Computed values

the gas-phase dissociation TaCl4(StBu) → TaCl3(StBu) + Cl was studied in PBE0-D3(BJ)//ωB97X-D3(BJ) (remark: not checked against measurements), where its bond dissociation energy at 0 K equals 3.47 eV.
the splitting of a free TiOCl2 molecule into neutral TiOCl and Cl fragments was studied in ωB97M-V//ωB97X-D3(BJ) (remark: not checked against measurements; unsure, as CCSD(T) disagrees), where its bond dissociation energy at 0 K equals 4.41 eV.
the splitting of a free CF3O molecule into neutral COF2 and F fragments (parent molecule: trifluoromethoxy radical) was studied in ωB97M-V//ωB97X-D3(BJ) (remark: not checked against measurements), where its bond dissociation energy at 0 K equals 1.08 eV.
the gas-phase dissociation Si(vinyl)F3 → Si(vinyl)F2 + F was studied in B2GP-PLYP-D3(BJ)//ωB97X-D3(BJ) (remark: not checked against measurements), where its bond dissociation energy at 0 K equals 6.96 eV.
Within CCSD(T)//ωB97X-D3(BJ), the gas-phase dissociation SiF(OMe)2 → SiF(OMe) + OCH3 (remark: not checked against measurements) is found to have a bond dissociation energy at 0 K of 2.83 eV.
the gas-phase dissociation Si(tBu)Cl2 → Si(tBu)Cl + Cl was studied in PBE0-D3(BJ)//ωB97X-D3(BJ) (remark: not checked against measurements), where its bond dissociation energy at 0 K equals 3.61 eV.
gas-phase V(SiH3)3 fragmentation yielding V(SiH3)2 and SiH3 was studied in PBE0-D3(BJ)//ωB97X-D3(BJ) (remark: not checked against measurements), where its bond dissociation energy at 0 K equals 1.53 eV.
Within B2GP-PLYP-D3(BJ)//ωB97X-D3(BJ), the gas-phase dissociation HfBr(NMe2) → Hf(NMe2) + Br (remark: not checked against measurements; the spin-orbit correction may lower a closed shell slightly too much) is found to have a bond dissociation energy at 0 K of 4.64 eV.